First-principles data

| Compound | Symmetry | Method | Result |
|---|---|---|---|
| La2AuAl2 | C2/m | r2SCAN | average La Bader charge 1.28 e; average Au Bader charge -2.25 e; average Al Bader charge -0.16 e |
| GeSiCl | P$\bar{3}$m1 | r2SCAN+rVV10 shifted to the HSE06 gap | calculated onset–gap separation (E$_{onset}$ − E$_{gap}$) 0.50 eV; E$_{onset}$ (direct absorption, α = 10/μm) 3.02 eV; α$_{direct}$ at λ = 589 nm 0.11 per μm; photovoltaic efficiency limit of a 0.5 μm film from direct optical transitions 13.3 % |